DFT results

hafnium disilicide (space group Cmcm), migration of a lattice Hf atom into a neighboring V_Hf site, hop length 3.66 Å, hop vector (-1, 0, 0) in units of the lattice vectors a, b, c; RPBE + a wind-force scattering model (remark: the same calculation in r2SCAN missed its lab check; another atom leaves its site on the way; its sign is often wrong in transition metals); wind effective valence times resistivity, K, with the current parallel to the atomic jump (negative sign for a wind force along the electron flow) -208 μΩ cm
CuAl (space group C2/m), jump of one host Cu atom into a neighboring Cu vacancy, 2.63 Å jump with fractional vector -0.15, 0, -0.47, from the 4i Cu site whose nearest neighbor is Al at 2.38 Å to the 4i Cu site whose nearest neighbor is Al at 2.49 Å, cell with β = 125°; RPBE + a wind-force scattering model (remark: the same calculation in r2SCAN missed its lab check); wind effective valence times resistivity, K, with the current parallel to the atomic jump (negative sign for a wind force along the electron flow) -80 μΩ cm
AlCu3 (space group Pmmn), migration of a lattice Cu atom into a neighboring V_Cu site, hop between symmetry-related 4e Cu sites 2.56 Å apart, Δr = (0, 0.5, 0) in crystal coordinates, a < b setting; r2SCAN + a wind-force scattering model (remark: this method missed its lab check); wind effective valence times resistivity, K, with the current parallel to the atomic jump (negative sign for a wind force along the electron flow) -124 μΩ cm
AlHf (space group Cmcm), migration of a lattice Hf atom into a neighboring V_Hf site, hop length 4.12 Å, hop vector (0, -0.33, 0.5) in units of the lattice vectors a, b, c; RPBE + a wind-force scattering model (remark: the same calculation in r2SCAN missed its lab check; its sign is often wrong in transition metals); wind effective valence times resistivity, K, with the current parallel to the atomic jump (negative sign for a wind force along the electron flow) -231 μΩ cm
IrSi (space group Pnma), jump of one host Si atom into a neighboring Si vacancy, 3.27 Å jump with fractional vector 0, -1, 0; RPBE + a wind-force scattering model (remark: the same calculation in r2SCAN missed its lab check; the crystal distorts easily, so it may depend on the cell; may depend on the cell's size; its sign is often wrong in transition metals; the jump passes through an intermediate minimum); wind effective valence times resistivity, K, with the current parallel to the atomic jump (negative sign for a wind force along the electron flow) 474 μΩ cm
pentamolybdenum trisilicide (space group I4/mcm), migration of a lattice Si atom into a neighboring V_Si site, hop by (0, 0, -0.5) in crystal coordinates, 2.45 Å long, between symmetry-related Si sites (4a); r2SCAN + a wind-force scattering model (remark: this method missed its lab check; the calculated sign isn't robust; its sign is often wrong in transition metals); wind effective valence times resistivity, K, with the current parallel to the atomic jump (negative sign for a wind force along the electron flow) 6 μΩ cm
tantalum disilicide (space group P6222), migration of a lattice Si atom into a neighboring V_Si site, hop length 2.55 Å, hop vector (0.32, 0.16, 0.33) in units of the lattice vectors a, b, c; r2SCAN + a wind-force scattering model (remark: this method missed its lab check; its sign is often wrong in transition metals); wind effective valence times resistivity, K, with the current parallel to the atomic jump (negative sign for a wind force along the electron flow) -84 μΩ cm; electromigration wind coefficient K, ρ × Z*_wind, with j ∥ c (negative = force in the direction of electron flow) -52 μΩ cm; electron-wind coefficient K, wind effective charge times resistivity, for current perpendicular to c (negative for a force along the electron flow) -170 μΩ cm
elemental silver (space group Fm-3m), exchange of a solute Sn atom with a neighboring Ag vacancy, hop length 2.9 Å, hop vector (0, 0.5, 0.5) in units of the lattice vectors a, b, c; LAK + a wind-force scattering model (remark: the same calculation in r2SCAN missed its lab check); wind effective valence times resistivity, K, with the current parallel to the atomic jump (negative sign for a wind force along the electron flow) -535 μΩ cm
niobium metal (space group Im-3m), exchange of a solute Ga atom with a neighboring Nb vacancy, hop length 2.86 Å, hop vector (0.5, 0.5, 0.5) in units of the lattice vectors a, b, c; PBEsol + a wind-force scattering model (remark: the same calculation in r2SCAN missed its lab check; its sign is often wrong in transition metals); wind effective valence times resistivity, K, with the current parallel to the atomic jump (negative sign for a wind force along the electron flow) 60 μΩ cm
Mo3Al8 (space group C2/m), migration of a lattice Al atom into a neighboring V_Al site, migration between symmetry-equivalent Al sites at Wyckoff position 4i (closest atom: Al, 2.65 Å), jump length 2.65 Å, vector (-0.04, -0.5, 0.18) in lattice coordinates, β = 101° setting; r2SCAN + a wind-force scattering model (remark: this method missed its lab check; the scattering model may not suit this case; may be far off, as the crystal has few carriers; the calculated sign isn't robust; its sign is often wrong in transition metals); wind effective valence times resistivity, K, with the current parallel to the atomic jump (negative sign for a wind force along the electron flow) -527 μΩ cm
CaAl2 (space group Fd-3m), migration of a lattice Al atom into a neighboring V_Al site, hop length 2.82 Å, hop vector (0, 0.25, 0.25) in units of the lattice vectors a, b, c; r2SCAN + a wind-force scattering model (remark: this method missed its lab check); wind effective valence times resistivity, K, with the current parallel to the atomic jump (negative sign for a wind force along the electron flow) -323 μΩ cm
W (space group Im-3m), jump of one solute In atom into a neighboring W vacancy, 2.74 Å jump with fractional vector 0.5, 0.5, 0.5; PBEsol + a wind-force scattering model (remark: the same calculation in r2SCAN missed its lab check; the calculated sign isn't robust; its sign is often wrong in transition metals); wind effective valence times resistivity, K, with the current parallel to the atomic jump (negative sign for a wind force along the electron flow) 23 μΩ cm
nickel monoaluminide (space group Pm-3m), migration of a lattice Al atom into a neighboring V_Al site, hop length 2.86 Å, hop vector (1, 0, 0) in units of the lattice vectors a, b, c; RPBE + a wind-force scattering model (remark: the same calculation in r2SCAN missed its lab check; the calculated sign isn't robust; its sign is often wrong in transition metals); wind effective valence times resistivity, K, with the current parallel to the atomic jump (negative sign for a wind force along the electron flow) 18 μΩ cm
Ta (space group Im-3m), jump of one solute W atom into a neighboring Ta vacancy, 2.86 Å jump with fractional vector 0.5, 0.5, 0.5; LAK + a wind-force scattering model (remark: the same calculation in r2SCAN missed its lab check; its sign is often wrong in transition metals); wind effective valence times resistivity, K, with the current parallel to the atomic jump (negative sign for a wind force along the electron flow) 78 μΩ cm
NiAl3 (space group Pnma), migration of a lattice Ni atom into a neighboring V_Ni site, hop length 4.07 Å, hop vector (0.26, 0.5, 0.11) in units of the lattice vectors a, b, c; LAK + a wind-force scattering model (remark: the same calculation in r2SCAN missed its lab check; its sign is often wrong in transition metals; the jump passes through an intermediate minimum); wind effective valence times resistivity, K, with the current parallel to the atomic jump (negative sign for a wind force along the electron flow) -305 μΩ cm
molybdenum (space group Im-3m), exchange of a solute Re atom with a neighboring Mo vacancy, hop length 2.73 Å, hop vector (0.5, 0.5, 0.5) in units of the lattice vectors a, b, c; PBEsol + a wind-force scattering model (remark: the same calculation in r2SCAN missed its lab check; the scattering model may not suit this case; its sign is often wrong in transition metals); wind effective valence times resistivity, K, with the current parallel to the atomic jump (negative sign for a wind force along the electron flow) 46 μΩ cm
gold (space group Fm-3m), exchange of a solute Zr atom with a neighboring Au vacancy, hop length 2.92 Å, hop vector (0, 0.5, 0.5) in units of the lattice vectors a, b, c; RPBE + a wind-force scattering model (remark: the same calculation in r2SCAN missed its lab check; may depend on the cell's size); wind effective valence times resistivity, K, with the current parallel to the atomic jump (negative sign for a wind force along the electron flow) -362 μΩ cm
HfAl3 (space group I4/mmm), migration of a lattice Al atom into a neighboring V_Al site, migration path within the Al 4d sublattice of the D022 lattice, length 2.77 Å, fractional vector [-0.5, -0.5, 0]; LAK + a wind-force scattering model (remark: the same calculation in r2SCAN missed its lab check; the scattering model may not suit this case; its sign is often wrong in transition metals); wind effective valence times resistivity, K, with the current parallel to the atomic jump (negative sign for a wind force along the electron flow) -93 μΩ cm
Ru (space group P63/mmc), jump of one solute Ti atom into a neighboring Ru vacancy, 2.7 Å jump with fractional vector 1, 1, 0; LAK + a wind-force scattering model (remark: the same calculation in r2SCAN missed its lab check; its sign is often wrong in transition metals); wind effective valence times resistivity, K, with the current parallel to the atomic jump (negative sign for a wind force along the electron flow) 85 μΩ cm
lithium aluminide (space group Fd-3m), migration of a lattice Al atom into a neighboring V_Al site, hop length 2.75 Å, hop vector (-0.25, 0.25, 0.25) in units of the lattice vectors a, b, c; RPBE + a wind-force scattering model (remark: the same calculation in r2SCAN missed its lab check; may be far off, as the crystal has few carriers); wind effective valence times resistivity, K, with the current parallel to the atomic jump (negative sign for a wind force along the electron flow) -266 μΩ cm
iridium (space group Fm-3m), exchange of a solute Sb atom with a neighboring Ir vacancy, hop length 2.72 Å, hop vector (0, 0.5, 0.5) in units of the lattice vectors a, b, c; LAK + a wind-force scattering model (remark: the same calculation in r2SCAN missed its lab check; its sign is often wrong in transition metals); wind effective valence times resistivity, K, with the current parallel to the atomic jump (negative sign for a wind force along the electron flow) 82 μΩ cm
Ru2Si (space group Pnma), jump of one host Ru atom into a neighboring Ru vacancy, 2.69 Å jump with fractional vector -0.5, 0, -0.08, from the 4c Ru site whose nearest neighbor is Si at 2.45 Å to an equivalent one; LAK + a wind-force scattering model (remark: the same calculation in r2SCAN missed its lab check; its sign is often wrong in transition metals); wind effective valence times resistivity, K, with the current parallel to the atomic jump (negative sign for a wind force along the electron flow) 402 μΩ cm
Al2Ti (space group Cmmm), jump of one host Al atom into a neighboring Al vacancy, 2.88 Å jump with fractional vector 0, -0.17, 0.5, from the 2b Al site to the 4j Al site, with the a axis shorter than b; RPBE + a wind-force scattering model (remark: the same calculation in r2SCAN missed its lab check; the scattering model may not suit this case; its sign is often wrong in transition metals); wind effective valence times resistivity, K, with the current parallel to the atomic jump (negative sign for a wind force along the electron flow) -56 μΩ cm
ReAl6 (space group Cmcm), migration of a lattice Al atom into a neighboring V_Al site, Al(8g) → equivalent site, jump length 2.74 Å, fractional displacement (-0.36, 0, 0); r2SCAN + a wind-force scattering model (remark: this method missed its lab check; its sign is often wrong in transition metals); wind effective valence times resistivity, K, with the current parallel to the atomic jump (negative sign for a wind force along the electron flow) 113 μΩ cm